crystal, case, functional, remark, energy of the initial state relative to the neutral passivated site alone and H2 in the gas [eV], energy of the transition state relative to the neutral passivated site alone and H2 in the gas [eV], energy of the final state relative to the neutral passivated site alone and H2 in the gas [eV]
"unsaturated bond on a Ga atom bonded to three N atoms, close to the interface of Al₂SiO₅ on GaN(0001)", "0.9 Å into the GaN from interface 1, the Ga face, (0001), of GaN against Al2SiO5, total charge 0, reaction: Ga-H + H′2 → Ga-H′ + HH′", HSE06 hybrid DFT, one path at one site in one model; not checked against measurements, 1.04, 1.98, 1.31